Simulation summary

## tetragonal MgNiPCl (space group I-4m2, no. 119)
DFT (PBE) results
ΔEf: -0.5 eV/atom

## hexagonal ZrBeSi (space group P63/mmc, no. 194)
CHGNet 0.3.0 (machine-learned potential) results
remark: without LO-TO splitting
highest Γ-point phonon frequency: 479 cm⁻¹

## PdTaNbSe6, sheet
rVV10 results
remark: doubtful: it includes the strain energy of another functional's geometry
ΔEf: -0.5 eV/atom

## hexagonal MgSnN2 (space group P-6m2, no. 187)
PBE+D3(BJ) results
remark: doubtful
density of electronic states g(E) within roughly 0.2 eV on either side of the Fermi level: 0.050 states/eV per atom

## GaAlO3 (space group R3m), +2% biaxial strain in the (0001) plane, other dimensions held
MACE-MPA-0 (machine-learned potential) results
elastic strain energy: 12.28 meV atom⁻¹
average in-plane stress (tensile positive): 9.412 GPa

## high quartz (SiO2)
PBE+D3 results
remark: doubtful
reciprocal of the direction-averaged inverse hole effective mass: 3.010 m_e

## monoclinic Si4GeSn3 (space group P2, no. 3)
DFT-LDA results
V/N: 24 Å³ per atom

## orthorhombic KAuCl2 (space group Amm2, no. 38)
SevenNet-l3i5 (machine-learned potential) results
ΔEf: -0.9 eV/atom